First-principles data

compound, space group, functional, mean atomic volume [Å^3/atom]
orthorhombic Mg2SiSe4, "Pnma, #62", HSE06, 23